Calculated properties

## Zr2VC2N (P-3m1)
PET-OMAD-S (machine-learned potential) results
elastic stiffness coefficient c44: 193.3 GPa
Poisson's ratio (Hill): 0.226
longitudinal wave velocity of the polycrystalline aggregate: 8.362 km s⁻¹
speed of sound (shear waves, polycrystal): 4.974 km s⁻¹
elastic Debye temperature θD: 736.7 K